Calculated properties

Formula, Space group, Case, Theory, Result
CsNa2AgO2, I4/mmm, -, MACE-MPA-0 (machine-learned potential), shear modulus (Hill average) 8.74 GPa; Young's modulus (Hill average) 23.95 GPa; elastic constant C11 43.47 GPa; elastic constant C12 22.92 GPa; elastic constant C13 24.12 GPa; elastic constant C33 49.22 GPa
MnCoPd2Fe8, "I4mm, #107", -, r2SCAN, volume 12.6 Å³/atom
CuGa2SbS2, "I-4m2, #119", on the lattice of CuGa2AsS2, SCAN, calculated band gap 0.00 eV
C10Br8N2, "P21/c, #14", -, rVV10, volume 20.2 Å³/atom